Task: estimate the HSE06 result for Cs2PdICl3 in Amm2.
Answer: theoretical band gap Eg 2.5 eV

Q: What does r2SCAN give for TiCu4Zn8 in I4/mmm?
A: The theoretical band gap Eg is 0.0 eV.

Q: What does HSE06 give for Er2P3N7 in P-421m (remark: 4f levels left out)?
A: The theoretical band gap Eg is 4.6 eV.

Q: What does HSE06 give for Cs2BaMnBr6 in Fm-3m?
A: The theoretical band gap Eg is 5.0 eV.

Q: What does HSE06 give for K4AgBr6 in P4/mnc?
A: The theoretical band gap Eg is 0.8 eV.

Task: estimate the HSE06 result for Ti3S4 in Cmmm.
Answer: theoretical band gap Eg 0.0 eV

Q: What does HSE06 give for La2Bi2Ti3O12 in Fmm2?
A: The theoretical band gap Eg is 3.5 eV.

Task: estimate the HSE06 result for KCmSiS4 in P21.
Answer: theoretical band gap Eg 3.8 eV

Task: estimate the HSE06 result for RbPuH2Cl8 in P-1.
Answer: theoretical band gap Eg 2.2 eV

Q: What does HSE06 give for Cu2CdGeSe3S in Cm?
A: The theoretical band gap Eg is 1.0 eV.

Task: estimate the GW (G0W0@r²SCAN) result for CdGaAsS in R3m.
Answer: theoretical band gap Eg 1.5 eV

Task: estimate the HSE06 result for TlBaSCl in R3m.
Answer: theoretical band gap Eg 3.4 eV

Task: estimate the r2SCAN result for Pa(SO4)3 in P63/m.
Answer: theoretical band gap Eg 0.0 eV

Task: estimate the r2SCAN result for Li5AtCl4 in P3m1.
Answer: theoretical band gap Eg 2.8 eV

Task: estimate the HSE06 result for ICl3 in P-1.
Answer: theoretical band gap Eg 2.6 eV

Task: estimate the HSE06 result for LiGeTaO5 in C2/c.
Answer: theoretical band gap Eg 5.5 eV

Q: What does r2SCAN give for Cu2Ga in Pnma?
A: The theoretical band gap Eg is 0.0 eV.

Q: What does HSE06 give for Mg2Zn2As3 in C2/m?
A: The theoretical band gap Eg is 0.6 eV.

Task: estimate the HSE06 result for Rb2BaThO4 in P2/m.
Answer: theoretical band gap Eg 4.1 eV

Q: What does HSE06 give for Na2Nb3Cl9 in C2/m?
A: The theoretical band gap Eg is 1.5 eV.

Q: What does HSE06 give for SrCuPuS4 in P21/m?
A: The theoretical band gap Eg is 0.0 eV.

Task: estimate the HSE06 result for CrW3S8 in P-6m2.
Answer: theoretical band gap Eg 0.0 eV

Q: What does HSE06 give for Cs2NdNpO6 in Fm-3m (remark: 4f levels left out)?
A: The theoretical band gap Eg is 3.0 eV.

Q: What does HSE06 give for C10H8BrNO3 in P21?
A: The theoretical band gap Eg is 3.8 eV.

Task: estimate the HSE06 result for LiBaSbS3 in Pbam.
Answer: theoretical band gap Eg 2.7 eV

Task: estimate the r²SCAN+rVV10 result for TlI3 in Pnma.
Answer: theoretical band gap Eg 1.7 eV

Q: What does HSE06 give for KEuMnH6 in F-43m?
A: The theoretical band gap Eg is 1.9 eV.

Task: estimate the HSE06 result for C32H34 in P-1.
Answer: theoretical band gap Eg 4.8 eV

Task: estimate the HSE06 result for TlCaMnBr6 in P-3.
Answer: theoretical band gap Eg 1.0 eV

Task: estimate the HSE06 result for ordered Mg2Sn0.5Ge0.5 in R-3m.
Answer: theoretical band gap Eg 0.3 eV

Task: estimate the HSE06 result for HgZnNiF6 in P-31c.
Answer: theoretical band gap Eg 3.6 eV

Task: estimate the HSE06 result for Cs3Ag2UBr9 in P-3m1.
Answer: theoretical band gap Eg 1.8 eV